Calculated properties

At the r2SCAN meta-GGA level, GdAg8CuHg14Ga8S32 in P-4 shows a K0 of 61 GPa.
At the HSE06 hybrid DFT level, NaBiSiO5 in C2/c shows a theoretical energy band gap of 2.72 eV.
According to r2SCAN meta-GGA, a neutral Fe vacancy defect (v(Fe)) in tetragonal Co2FePd3 in #123 has a net magnetic moment of the vacancy supercell relative to the pristine supercell of -2.3 Bohr magnetons.
At the r2SCAN+rVV10 level, cubic AsPtRh in #225 shows a formation enthalpy of -0.32 eV per atom.
At the r2SCAN+rVV10 level, trigonal As3FrTh2 in #164 shows a formation enthalpy of -1.29 eV per atom.
At the the study of doping limits (r2SCAN+rVV10, against HSE06's band edges) level, IrOsSbTeSeS in Pc shows a p-type doping limit above the VBM of 0.66 eV and an EC − EF at the n-type doping limit of -0.44 eV.
According to r2SCAN meta-GGA, the (101) surface of Mo5Ge3 in I4/mcm has an E_surf of 1.83 J m-2.
At the r2SCAN meta-GGA level, the (110) surface of ScMgPt2 in Fm-3m shows an E_surf of 1.30 J m-2.
At the r2SCAN meta-GGA level, tetragonal O6Sn2Ti in #136 shows a formation enthalpy of -2.32 eV per atom.
According to r2SCAN meta-GGA, hexagonal PZr has a theoretical energy band gap of 0.00 eV.
At the r2SCAN meta-GGA level, the (011) surface of Ni2SnSb in Pmma (remark: on (011), nearest to Ni) shows an activation barrier Ea for dissociative adsorption of H2(g) calculated with the r2SCAN functional of 0.19 eV.
At the r2SCANh level, Zn2GeTe4 in I-4 shows a cell volume per atom of 30.2 Å³ per atom.
According to r2SCAN meta-GGA, CaThPd6B in R3m has a density of 10.20 g cm⁻³, a cohesive energy of 5.06 eV per atom and a N(EF) of 0.32 per eV per atom.
According to r2SCAN+rVV10, a rhombohedral Cu3La(01-18) slab in #166 has an electron work function of 3.19 eV.
According to HSE06 hybrid DFT, orthorhombic O7PbSm2Zr in #74 (remark: 4f levels left out) has a theoretical minimum direct band gap of 3.60 eV.
According to HSE06 hybrid DFT, cubic ClInS in #216 has a theoretical energy band gap of 2.93 eV.
At the r2SCAN+rVV10 level, orthorhombic AlLiMg2Se3Te in #31 shows a formation enthalpy of -1.23 eV per atom.
According to r2SCAN meta-GGA, trigonal Ge32Y15 in #150 has a formation enthalpy of -0.61 eV per atom.
At the HSE06 hybrid DFT level, antiperovskite Mg3AsN in Pm-3m shows a theoretical energy band gap of 2.31 eV.
At the r2SCAN meta-GGA level, tetragonal Ni23OsSi8 in #123 shows a density of 8.66 g cm⁻³, a signed distance to the hull of all other phases (positive above) of 35 meV/atom, a cohesive energy of 5.16 eV per atom and a N(EF) of 0.55 per eV per atom.
According to r2SCAN meta-GGA, monoclinic Cu27Se16 in #3 has a density of 6.79 g cm⁻³, a signed distance to the hull of all other phases (positive above) of 32 meV/atom, a cohesive energy of 3.53 eV per atom and a N(EF) of 0.59 per eV per atom.
According to r2SCAN meta-GGA, tetragonal Al2GaSb3 in #119 has a cell volume per atom of 29.3 Å³ per atom.
At the HSE06 hybrid DFT level, cubic AsNbOs in #216 shows a theoretical energy band gap of 0.94 eV.
At the r2SCAN meta-GGA level, hexagonal B2InKN2 in #194 shows a density of 2.67 g cm⁻³, a signed distance to the hull of all other phases (positive above) of 22 meV/atom, a cohesive energy of 5.18 eV per atom and a N(EF) of 0.10 per eV per atom.
According to r2SCAN+U ΔSCF, scaled to measurement, hexagonal La2O9Si3 in #176 has a lowest Ce³⁺ 4f–5d absorption energy of 3.28 eV and a Ce³⁺ 5d–4f emission energy of 2.48 eV.
At the DFT (PBEsol) level, monoclinic Mg2N3Ta in #14 shows a hydrogenic donor binding energy of 3.3 meV, an effective donor Bohr radius aD of 46.5 angstrom and a total (electronic + ionic) dielectric constant ε0 for screening of a point charge of 47.0.
According to PBEsol, at the ground state's structure, monoclinic AlCaLaN4Si in #4 has a Ce(III) 5d level depth below EC (est.) of 0.40 eV.
At the r2SCAN meta-GGA level, tetragonal O20Ru8Sr in #113 shows a shear modulus of elasticity of 46 GPa and a modulus of elasticity of 122 GPa.
According to HSE06 hybrid DFT, cubic As4Ga3Na3O12 in #220 has a theoretical energy band gap of 5.46 eV.
At the r2SCAN (on a learned potential's structures, which DFT didn't relax again where its forces were small, with any size correction from that potential's own relaxations) level, double perovskite Ba2MgO6W in #225 (ion: H, by: interstitial, directions: 3) shows a 3D migration barrier of interstitial H of 0.78 eV.
According to r2SCAN meta-GGA, tetragonal HfSeSi in #129 has a shear modulus of elasticity of 45 GPa and a modulus of elasticity of 105 GPa.
At the r2SCAN meta-GGA level, tetragonal CuGeNd in #109 shows a shear modulus of elasticity of 45 GPa and a modulus of elasticity of 116 GPa.